First-principles data

Q: What does r²SCAN+U+rVV10 give for Rb₂CoCl₅ (No. 123)?
A: The net magnetic moment is 0.00 μB per atom.

Q: What does r²SCAN+rVV10 give for Rb₄Cr₆S₇ (No. 38)?
A: The net magnetic moment is 0.00 μB per atom.

Q: What does PBE give for Cs₅CuSe₃ (No. 140)?
A: The net magnetic moment is 0.00 μB per atom.

Task: estimate the HSEsol result for Zr2BrCl3 (P-6m2).
Answer: net magnetic moment 0.00 μB per atom

Task: estimate the r²SCAN+rVV10 result for gamma-SnF2 (P41212).
Answer: net magnetic moment 0.00 μB per atom

Q: What does r²SCAN+rVV10 give for ordered Rb₀.₈₇₅Li₀.₁₂₅C₆Cl (No. 6)?
A: The net magnetic moment is 0.00 μB per atom.

Task: estimate the r²SCAN+rVV10 result for BaPd (No. 63).
Answer: net magnetic moment 0.00 μB per atom

Task: estimate the r2SCAN result for GdRh2B2C (I4/mmm).
Answer: net magnetic moment 1.16 μB per atom

Task: estimate the r²SCAN+rVV10 result for K₂CuNiCl₆ (No. 14).
Answer: net magnetic moment 0.00 μB per atom

Task: estimate the r2SCAN result for CsSrCl3 (Pnma).
Answer: net magnetic moment 0.00 μB per atom

Task: estimate the r²SCAN+rVV10 result for CaLa₃CI₃ (No. 162).
Answer: net magnetic moment 0.00 μB per atom

Q: What does r2SCAN give for LuNi₃Ga₂ (No. 191)?
A: The net magnetic moment is 0.00 μB per atom.

Q: What does r²SCAN+rVV10 give for CsBeCl₃ (No. 144)?
A: The net magnetic moment is 0.00 μB per atom.

Task: estimate the r²SCAN+rVV10 result for Cs₂FeCrS₄ (No. 5) (remark: the magnetic order is undecided).
Answer: net magnetic moment 0.00 μB per atom

Task: estimate the HSEsol result for K2LiYP2 (Ibam).
Answer: net magnetic moment 0.00 μB per atom

Task: estimate the r²SCAN+D3 result for EuCl₂·2H₂O (No. 12) (remark: the magnetic order is undecided).
Answer: net magnetic moment 0.78 μB per atom